DFT results

r2SCAN gives boron on the silicon site near the interface of nitrided SiO2 on 4H-SiC(11-20) (1.9 Å from interface 1, 4H-SiC side) (remark: one site in one model; one charge is only metastable; the same calculation in HSE06 missed its lab check) a transition level above valence band of 4H-SiC (+1/0) of -0.29 eV. HISS gives a Si dangling bond (backed by three C) with the Si replaced by P, near the interface of Al2O3 on 4H-SiC(0001) (at a depth of 0.9 Å in 4H-SiC, measured from interface 1 between its Si face (0001) and Al2O3) (remark: one site in one model; the same calculation in HSE06 missed its lab check) a transition level above valence band of 4H-SiC (+2/+1) of 0.12 eV and a transition level above valence band of 4H-SiC (+1/0) of 0.99 eV.